{"formula": "LuAP (LuAlO₃)", "xc": "an optimally tuned hybrid (PBE-based)", "optimally tuned αSR [%]": 31.4, "spread of the Wannier function used for tuning [Å²]": 1.06}